Simulation summary

| Formula | Case | Functional | Remark | Result |
|---|---|---|---|---|
| amorphous SiO2 with 4.1 OH groups per square nanometer | reaction O-H* + O-Hf(OMe)3* → (O)2Hf(OMe)2* + MeOH (later ligand exchange; following O-H* + Hf(OMe)4 → O-Hf(OMe)3* + MeOH; the grafted Hf is bonded to one O and two OH of the surface), 1.45 nm² slab cell | r2SCAN+rVV10 | this method missed its lab check on barriers; one patch of a glass that a learned potential made | activation barrier 0.19 eV; reverse barrier (from the adsorbed products) 0.35 eV; overall barrier (largest rise from any state to a later one, desorption included) 0.74 eV |
| β-Si3N4(0001) surface terminated with 6.0 OH nm⁻² and 6.0 NH nm⁻² | reaction O-H* + MoCp2H2 → O-MoH2(C5H5)* + CpH (MoCp2H2 = bis(cyclopentadienyl)dihydridomolybdenum), lateral cell area: 1.50 nm² | ωB97M-V//r2SCAN+rVV10 | r2SCAN+rVV10 missed its lab check on barriers; the slab has a lower form | activation barrier (from the adsorbed state) 1.98 eV; transition-state energy (relative to the separated reactants) 1.02 eV |
| clean Si(001)-2×1, with its top layer of Ge | reaction SiH2Cl2(g) → SiHCl2* + H* (dissociative adsorption) at the two atoms of one dimer (bare Ge and bare Ge), 2.36 nm² cell | r2SCAN+rVV10 | this method missed its lab check on barriers | activation barrier (from the adsorbed state) 0.58 eV; transition-state energy (relative to the separated reactants) 0.10 eV; reverse barrier 1.91 eV; overall barrier (largest rise from any state to a later one) 0.58 eV |
| glassy Ta2O5 | reaction Ta-O + H2O → Ta-OH + H-O of one molecule with one Ta-O bond, at one Ta–O–Ta linkage of 143°, 1.92 Å breaking bond selected for a low-energy final state, target Ta bonded to 6 O, leaving O to 2 Ta | r2SCAN on r2SCAN+rVV10 geometries | barely checked against measurements; a learned potential made the glass; other bonds change too; probably about 0.2 eV too low, to judge by coupled cluster on molecules; the search is unsure in glasses with a metal; includes the molecule's move from another atom, where it may react more easily; the attacked bond doesn't fully break | activation barrier (from the molecule's lowest state beside the bond) 1.23 eV |
| H-terminated Si(100)-(2×1), one H per dimer atom | etch step F2(g) → 2 F (together on a further Si), with the surface's Si-Si and Si-H parted (the first reaction of F2 near the Si-Si dimer bond of (*Si)2(*SiH)SiF), lateral cell area of 1.18 nm² | HSE06-D3(BJ)//r2SCAN+rVV10 | r2SCAN+rVV10 missed its lab check on barriers; another bond may react more easily; the saddle may be that of another motion | activation barrier (from the adsorbed state) 0.05 eV; transition-state energy (relative to the separated reactants) 0.00 eV; overall barrier (largest rise from any state to a later one) 0.05 eV |